Simulation summary

The band of the Si-O stretch of OH bonded to Hf and Si (mixed with the motion of the slab's own bonds; one mode per cell) at the reacting site after the step B-O-H* + HfCl4 → B-O-HfCl3* + HCl (earlier: BCl3 binds at O-H and loses Cl as HCl, then H2O replaces the grafted group's Cl with OH, releasing HCl (twice)) on α-cristobalite SiO₂(101) slab bearing 4.9 single silanols (≡Si-OH) per square nanometer of surface (cell area 1.6 nm²) was studied in rev-vdW-DF2 (remark: not checked against measurements; the product may have lower forms), where its integrated IR absorption intensity per cell, polarised along the surface normal equals 100 km/mol.